Calculated properties

formula  system  method  remark  result
cleavage of the Si–O bond in Si(OH)3-OH by aqueous H3PO4  no further explicit waters, etchant at 1 mol/L, associative path  PBE0-D3(BJ)/SMD//B3LYP-D4  this method missed its lab check  ΔG‡(25 °C, largest rise from reactants or any earlier minimum) 55.8 kJ/mol; log10 k (Eyring, per bond, k in s⁻¹, 25 °C, 1 M etchant) 3.0
Si–Ge bond cleavage in Si(GeH3)(OH)2-GeH3 (a cluster model of SiGe) by HF in aqueous solution  2 added explicit waters, c(etchant) = 1 mol/L, along the associative path  ωB97M-V/C-PCM//B3LYP-D4  this method missed its lab check; ωB97M-V's barriers for Ge and SiGe are far above those from measured etch rates  ΔG‡(25 °C, largest rise from reactants or any earlier minimum) 75.4 kJ/mol; log10 k (Eyring, per bond, k in s⁻¹, 25 °C, 1 M etchant) -0.4
cleavage of the Si-O bond of Si(OH)2-O by HF with H3O⁺ in aqueous solution, ring Si(OH)2O(SiH2O) (cluster model of strained SiO2)  associative alternative to the most favorable pathway found, 1 M etchant as a preformed complex, 3 added explicit waters  ωB97M-V/C-PCM//B3LYP-D4  this method missed its lab check  ΔG‡(25 °C, largest rise from reactants or any earlier minimum) 33.8 kJ/mol
cleavage of the Hf–O bond of HfF3–OSi(OH)3, a molecular model of hafnium silicate, by HF together with H3O⁺ in water  alternative to the lowest reaction path found, bond from metal to entering group formed first, 3 extra explicit waters, c(etchant) = 1 mol/L, etchant fragments already together  r2SCAN-D4/SMD//B3LYP-D4  this method missed its lab check; the metal has fewer neighbors than in many solids, so may react far more easily than its film; the metal may hold too few waters; ωB97M-V's barriers on metals are below measured ones; forms with a further bridge, which can be much lower, were left out  ΔG‡(25 °C, largest rise from reactants or any earlier minimum) 38.2 kJ/mol